Ti$_2$Al (P6$_3$/mmc, hexagonal) by DFT-r2SCAN => density of states within about 0.2 eV of the Fermi energy 1.029 states/eV per atom
ZrHfS3Te (P3m1), -1% biaxial strain in the (0001) plane by rSCAN => density of states within about 0.2 eV of the Fermi energy 0.236 states/eV per atom
TaRh5 (P-62m) by DFT-HSE06 => density of states within about 0.2 eV of the Fermi energy 0.800 states/eV per atom
NbZn (P21/m), on the lattice of MoZn by optB88-vdW => density of states within about 0.2 eV of the Fermi energy 0.615 states/eV per atom
ZrAu4Ag (C2/m) by optB88-vdW (remark: doubtful: the cells may differ in a second way, such as a distortion that only some of them made, so their differences needn't come from the stated change) => density of states within about 0.2 eV of the Fermi energy 0.465 states/eV per atom
BaCaLa$_2$Au (P4/mmm, tetragonal) by DFT-HSE06 => density of states within about 0.2 eV of the Fermi energy 1.026 states/eV per atom
Pt2B (P63/mmc), +2.25% shear strain between [0001] and [11-20] by vdW-DF3-opt2 => density of states within about 0.2 eV of the Fermi energy 0.574 states/eV per atom, strain energy -0.205 meV per atom, σ$_{shear}$ -0.089 GPa
SrIr$_2$B$_2$N (I4/mmm, tetragonal), at 5 GPa by DFT-PBEsol => density of states within about 0.2 eV of the Fermi energy 0.297 states/eV per atom
FeB (P$\bar{6}$m2, hexagonal), +0.75% biaxial strain in the (11-20) plane by DFT-HSE06 => density of states within about 0.2 eV of the Fermi energy 0.271 states/eV per atom, avg. Fermi velocity v$_F$ 5.710 10⁵ m/s, strain energy 1.919 meV per atom, average in-plane stress (tensile positive) 5.209 GPa
Heusler TaNi$_2$Al by DFT-r2SCAN => density of states within about 0.2 eV of the Fermi energy 0.546 states/eV per atom, avg. Fermi velocity v$_F$ 3.882 10⁵ m/s
A15 Zr3Au (Pm-3n) by DFT-PBEsol => density of states within about 0.2 eV of the Fermi energy 1.073 states/eV per atom, polycrystalline shear modulus in the Voigt-Reuss-Hill approximation 59.74 GPa, isotropic Young's modulus in the Voigt–Reuss–Hill (VRH) scheme 155.4 GPa, C$_{11}$ 241.9 GPa, C$_{12}$ 73.49 GPa, C$_{44}$ 47.35 GPa
Ru$_2$W$_3$CN$_4$ (P3m1, trigonal), on the lattice of Ti2W3CN4 by r2SCAN+rVV10 => density of states within about 0.2 eV of the Fermi energy 0.476 states/eV per atom
CuSn2 (I4/mcm), on the lattice of AgSn2 by DFT-r2SCAN => density of states within about 0.2 eV of the Fermi energy 0.423 states/eV per atom
Hf$_6$CO$_2$ (P$\bar{3}$1m, trigonal) by MS1 => density of states within about 0.2 eV of the Fermi energy 0.734 states/eV per atom
Ru2FePd5 (I4/mmm) by BEEF-vdW (remark: not the ground state) => density of states within about 0.2 eV of the Fermi energy 1.406 states/eV per atom, near-E$_F$ spin polarization -5.91 %, maximum spin magnetic moment on a single atom 3.287 μ_B
Na2Pt3Se4 (Fmmm) by DFT-PBEsol => density of states within about 0.2 eV of the Fermi energy 0.074 states/eV per atom
YNiSi (P4/nmm) by OFR2 => density of states within about 0.2 eV of the Fermi energy 0.873 states/eV per atom
NiCu (Pm$\bar{3}$m, cubic) by DFT-HSE06 => density of states within about 0.2 eV of the Fermi energy 0.536 states/eV per atom, near-E$_F$ spin polarization -58.96 %, maximum spin magnetic moment on a single atom 0.821 μ_B
Heusler TiCu$_2$Al, +2% biaxial strain in the (110) plane by r2SCAN+D3(BJ)-ATM => density of states within about 0.2 eV of the Fermi energy 0.406 states/eV per atom, avg. Fermi velocity v$_F$ 5.216 10⁵ m/s, strain energy 9.563 meV per atom, average in-plane stress (tensile positive) 5.577 GPa
ScHfRuCu (F$\bar{4}$3m, cubic) by r2SCAN+rVV10 => density of states within about 0.2 eV of the Fermi energy 0.524 states/eV per atom, avg. Fermi velocity v$_F$ 4.992 10⁵ m/s
PdNi$_2$Zn (P4/mmm, tetragonal) by r2SCAN+rVV10 => density of states within about 0.2 eV of the Fermi energy 0.663 states/eV per atom, near-E$_F$ spin polarization -62.35 %, maximum spin magnetic moment on a single atom 0.671 μ_B
Sc$_2$SeP (R$\bar{3}$m, rhombohedral) by SOGGA => density of states within about 0.2 eV of the Fermi energy 0.372 states/eV per atom, avg. Fermi velocity v$_F$ 5.860 10⁵ m/s
RuAuZn$_2$ (Fm$\bar{3}$m, cubic) by DFT-PBEsol => density of states within about 0.2 eV of the Fermi energy 0.386 states/eV per atom, avg. Fermi velocity v$_F$ 5.434 10⁵ m/s, polycrystalline shear modulus in the Voigt-Reuss-Hill approximation 66.52 GPa, isotropic Young's modulus in the Voigt–Reuss–Hill (VRH) scheme 178.1 GPa, C$_{11}$ 231.6 GPa, C$_{12}$ 159.8 GPa
TiTaNb$_6$ (Amm2, orthorhombic) by DFT-HSE06 => density of states within about 0.2 eV of the Fermi energy 1.062 states/eV per atom